Simulation summary

Calculations on the Sr-Rh-Bi compound SrRhBi2 (space group #129) with r2SCAN+rVV10 yield an enthalpy of formation of -0.58 eV per atom. With r2SCAN+rVV10, we obtain for Mg2Al2O5 (space group Ima2) an enthalpy of formation of -3.10 eV per atom. With DFT (r2SCAN), we obtain for Cr3NiP4 (chromium nickel phosphide) (space group #6) an enthalpy of formation of -0.50 eV per atom. Calculations on CdInBr3 (cadmium indium bromide) (space group #62) with DFT (r2SCAN) yield an enthalpy of formation of -0.95 eV per atom. With hybrid DFT (HSE06), we obtain for Ca3GaN3 (calcium gallium nitride) (space group #176) an enthalpy of formation of -0.77 eV per atom. With DFT (r2SCAN), we obtain for Na2MgGeO4 (space group I-4) an enthalpy of formation of -2.20 eV per atom. Measurements on Ni3B (Pnma) find a formation enthalpy of -88.9 kJ/mol, or -0.23 eV/atom (orthorhombic, 298 K). Calculations on Ni3B (space group Pnma) with DFT (r2SCAN) yield an enthalpy of formation of -0.24 eV per atom. With DFT (r2SCAN), we obtain for Pr2N (space group R-3m) an enthalpy of formation of -0.97 eV per atom.